HgZn₃Se₄ (space group P3m1), (112̄0) slab, 4.1 Å film | HSE06 | calculated Eg (direct) 3.175 eV
Ti₄GaAlN₂ (space group P6̄m2), neutral missing Ti atom (site 1 of 2), 32-atom cell, from the pure elements | SevenNet-0 (machine-learned potential) | formation energy 3.37 eV
Cs₂HgClBr₃ (space group Immm) | PBEsol+D3(BJ) | electron effective mass m* 0.56 mₑ
tetragonal SrTiO₃, Ru-on-Sr substitution, 1 in 8 | HSE06 | calculated energy gap between occupied and unoccupied states 2.219 eV | net spin magnetic moment per cell 4 μB | largest local magnetic moment (spin contribution) 3.113 μB
MgScNi (space group P4/mmm) | vdW-DF2 | density of states N(E) averaged over approximately EF ± 0.2 eV 0.746 states/eV per atom
MoVS4, I substituting for S (next to 2 Mo and 1 V) in a sheet, 1 in 24 | HSE06 | density of states N(E) averaged over approximately EF ± 0.4 eV 0.244 states/eV per atom
cubic SnO₂ (space group Pa3̄), Y-on-Sn substitution, 1 in 8 | SevenNet-l3i5+D3(BJ) (machine-learned potential) | substitutional energy -3.53 eV
Mn4BrClI10 (space group Imm2) | rev-vdW-DF2 | net magnetization 1.00 Bohr magnetons per atom